| Formula | Functional | Energy relative to the starting structure [eV] |
|---|---|---|
| Si: silicon with 1 Pt and 3 H added, in charge state +1, structure 78a3d4 | PBEsol | -0.07 |
| HfO2: monoclinic HfO2 with 1 Si and 2 H added, and 1 Hf and 1 O removed, in charge state −2, structure 8388d7 | PBEsol | -0.48 |